DFT-r2SCAN gives LiIn<sub>2</sub>GaF<sub>6</sub> (space group Fm-3m, #225) a ΔE(VB1–VB2) of 0.12 eV.